DFT results

* chalcopyrite copper gallium telluride(110), 6.4 Å thick: hybrid DFT (HSE06) ionization energy 5.45 eV
* SrCuTeO$_{6}$ (P312, trigonal), neutral v$_{\mathrm{O}}$, 27-atom simulation cell: DFT (r2SCAN) mean outward shift of the defect site's first shell of neighbours 0.171 Å, largest shift of a host atom 0.364 Å
* MgHgPb$_{2}$S$_{2}$Se$_{2}$ (P2/m, monoclinic): MACE-MPA-0 (machine-learned potential) bulk modulus 44 GPa
* LaY$_{3}$Zr$_{4}$O$_{14}$ (R-3m, rhombohedral): SevenNet-0 (machine-learned potential) volume 13.8 Å³/atom